Computed values

Within r2SCAN with HSE06's shift, amorphous (Ti0.46Hf0.27Zr0.27)O2 (remark: a learned potential made the glass) is found to have a calculated Tauc gap of 4.15 eV and a refractive index at 633 nm of 2.279.
amorphous Se-S-Ge (35 at.% S and 26 at.% Ge, balance Se) was studied in r2SCAN with HSE06's shift (remark: a learned potential made the glass; this method failed a lab check: Tauc gap, between like materials), where its calculated Tauc gap equals 2.08 eV.